| compound | space group | system | measured | method | remark | result |
|---|---|---|---|---|---|---|
| Na2Ag2Al | Immm | - | - | r2SCAN+SOC | - | heat of formation 0.01 eV/atom |
| PN2F5 | Immm | - | - | DSH+SOC | - | calculated smallest direct gap 14.40 eV |
| TiNiCo4 | F-43m | - | - | MACE-MPA-0 (machine-learned potential) | - | heat of formation -0.11 eV/atom |
| KNaLi2Se2 | P4mm | - | - | PBEsol | - | lowest q = 0 optical phonon frequency ν_opt (minus sign if imaginary) 92.11 cm^-1; strong-absorption onset (α = 10 μm⁻¹) 3.386 eV; reflectance R at λ = 589 nm 17.40 %; refractive index at 589 nm 2.431; 589 nm extinction coefficient 0.006; refractive index at 193 nm 1.906 |
| Li2Ga2S3Se | C2 | - | - | rVV10 | - | calculated VBM–CBM gap 2.40 eV |
| GeSi3 | Cc | uniaxial strain ε = -1.5% along [100] | - | GFN1-xTB (tight binding) | - | near-Fermi-level density of states (DOS, window half-width ≈ 0.2 eV) 0.106 states/eV per atom; energy relative to the unstrained structure 1.456 meV per atom; tension-positive uniaxial stress -1.548 GPa |
| B2PAs | Pmc21 | ε_biax = +2.4% in the (001) plane, all other strains zero | - | PBEsol | - | calculated VBM–CBM gap 0.62 eV |
| ScCuIn | F-43m | keeping the ScZnIn lattice | - | HSE12s | - | near-Fermi-level density of states (DOS, window half-width ≈ 0.2 eV) 0.879 states/eV per atom; average Fermi velocity 3.608 10⁵ m/s |
| molybdenum triselenide (MoSe3) | Im-3 | - | - | PET-OMAD-S (machine-learned potential) | - | heat of formation -0.26 eV/atom |
| Fr2CuAgO4 | Amm2 | uniaxial strain ε = +2% along [100] | - | r2SCAN | - | atomic volume 24.6 Å³ per atom |
| BaAu3In | I4mm | - | - | PET-MAD-S 1.6 (machine-learned potential) | - | heat of formation -0.59 eV/atom |
| Ba2ZrTiN4 | P4mm | - | - | PBEsol+DMFT | - | largest long-lived d-shell local moment in the paramagnetic state 0.051 μB; maximum equal-time d-shell moment 1.367 μB |
| marcasite iron ditelluride | Pnnm | at 4.5 gigapascals | FeTe2 (Pnnm) at ambient pressure: band gap = 0.92 eV (thermal gap) | mBEEF | - | calculated VBM–CBM gap 0.54 eV |
| Y2Fe2CSi2 | C2/m | at 1.5 GPa | - | PET-OMat-S (machine-learned potential) | - | atomic volume 15.2 Å³ per atom |
| NaGaSn | P63/mmc | - | - | SevenNet-l3i5 (machine-learned potential) | doubtful: it relaxed to a cell whose proportions differ from the given one's by over 8% | heat of formation -0.11 eV/atom |
| Li2RbPSe3S | Cm | - | - | r2SCAN | - | mean high-frequency relative permittivity 4.250; polarization-averaged long-wavelength refractive index 2.062 |